Crystal & Symmetry & Case & Theory & Remark & Result \\
\hline
Hf2RuRh & P4/mmm & (110) surface, 4.5 Å film & DFT-r2SCAN & - & average nearest-neighbor distance ⟨d$_{NN}$⟩ 2.628 Å; slab thickness between the outermost nuclei 2.253 Å; closest atom–atom distance 2.619 Å \\
GaAlSb$_{2}$ & Pca2$_{1}$, #29 & - & rev-vdW-DF2 & - & theoretical electronic band gap 0.00 eV \\
NaMg2InSe4 & I-42m & (100) surface, 15.6 Å film & DFT-HSE06 & - & electron affinity 4.07 eV \\
Zr$_{3}$NbS$_{8}$ & R$\bar{3}$m, #166 & - & rVV10 & - & enthalpy of formation -1.53 eV atom⁻¹ \\
TaMo$_{5}$ & P$\bar{3}$m1, #164 & (11$\bar{2}$0) surface plane, 8.9 Å film & rev-vdW-DF2 & - & electron work function 4.78 eV \\
ScInN$_{2}$ & P3m1, #156 & - & N12 & doubtful: it includes the strain energy of another functional's geometry & enthalpy of formation -0.64 eV atom⁻¹ \\
Rh$_{5}$CuAl$_{6}$ & Immm, #71 & - & vdW-DF3-opt1 & - & theoretical electronic band gap 0.00 eV \\
TeS$_{2}$ & C2, #5 & 2D slab, 4 layers & r2SCAN+D3(BJ) & - & cleavage energy 0.31 J/m² \\
ZrFe$_{4}$Si$_{2}$ & P4$_{2}$/mnm, #136 & (100) surface plane, 10.3 Å film & DFT (LDA) & - & magnetization M 0.55 μB/atom \\
VCr$_{7}$ & Cmmm, #65 & - & optPBE-vdW & - & density of electronic states g(E) within roughly 0.4 eV on either side of the Fermi level 0.669 states/eV per atom \\
CrMnCoSi & F$\bar{4}$3m, #216 & neutral $\mathrm{Mn_{Si}}$ center, 32-atom cell, from the pure elements & r2SCAN+rVV10 & doubtful: the run may have ended in a false, metastable or unconverged electronic or spin state & energy of formation 1.38 eV \\
Mg$_{3}$HgTe$_{4}$ & P$\bar{4}$3m, #215 & $\mathrm{Se_{Te}}$ center, 1 in 16 & SCAN+rVV10 & doubtful: it includes the strain energy of another functional's geometry & ΔE$_{sub}$ -0.65 eV \\
Cd$_{5}$SSe$_{2}$Te$_{2}$ & Cm, #8 & (010) surface plane, 8.8 Å film & r2SCAN+D4 & doubtful: it includes the strain energy of another functional's geometry & surface energy σ 0.39 J/m² \\
ScIn$_{2}$Ga$_{4}$AlAs$_{8}$ & Pm, #6 & - & GW (G0W0 from r2SCAN) & - & theoretical electronic band gap 0.97 eV \\
Mg2Rh & P-62m & Li substituting for Mg (12-fold site), 1 in 18 & DFT-PBEsol & - & ΔE$_{sub}$ 0.39 eV \\
MoNi$_{8}$ & I4/mmm, #139 & (100) surface plane, 11.2 Å film & AM05 & doubtful: the cells may be in different spin or electronic states, so their differences needn't come from the stated change & electron work function 4.51 eV \\
Ti$_{6}$CoCu$_{5}$ & C2/m, #12 & (001) surface plane, 6.3 Å film & DFT-PBEsol & - & average nearest-neighbor distance ⟨d$_{NN}$⟩ 2.507 Å; slab thickness between the outermost nuclei 4.043 Å; closest atom–atom distance 2.467 Å \\
Si$_{6}$CGe$_{5}$ & Pm, #6 & neutral $\mathrm{C_{i}}$ center, 24-atom cell & rev-vdW-DF2 & doubtful: the average over energy may be far from the value at the Fermi level itself, and can even change the other way & density of electronic states g(E) within roughly 0.4 eV on either side of the Fermi level 0.102 states/eV per atom \\
W$_{2}$CoNi & C2/m, #12 & (010) surface plane, 8.3 Å film & DFT-HSE06 & doubtful: it includes the strain energy of another functional's geometry & surface energy σ 2.62 J/m² \\
Zr$_{3}$InN$_{2}$ & P6$_{3}$/mmc, #194 & - & DFT (LDA) & - & density of electronic states g(E) within roughly 0.4 eV on either side of the Fermi level 0.501 states/eV per atom \\
Ti$_{5}$Pt & Cmmm, #65 & - & DFT-PBEsol & - & mean atomic volume 15.9 A^3/atom \\
Hf2TiGeO8 & P2/m & neutral O vacancy (next to 2 Ge and 1 Hf), 24-atom cell & DFT-HSE06 & - & mean outward displacement of first-shell atoms from the defect site 0.040 Å; greatest distance moved by any host atom 0.151 Å \\
PbSn$_{2}$SSe$_{2}$ & I4/mmm, #139 & (110) surface plane, 14.8 Å film & DFT-HSE06 & - & electron affinity 3.57 eV \\
Pb$_{2}$CdSTe$_{2}$ & P$\bar{3}$m1, #164 & (11$\bar{2}$0) surface plane, 13.0 Å film & vdW-DF-cx & doubtful: the cells may differ in a second way, such as a distortion that only some of them made, so their differences needn't come from the stated change & electron affinity 3.94 eV \\